Computed values

| Formula | Space group | System | Method | Result |
|---|---|---|---|---|
| Y₂SSeH₂ | P3̄m1 | (112̄0)-oriented surface, 3.8 Å film | HSE06 hybrid DFT | computed smallest direct gap 2.383 eV |
| Li₆S₂Se | I4/mmm | (101)-oriented surface, 11.9 Å film | r2SCAN meta-GGA | electron affinity 1.36 eV |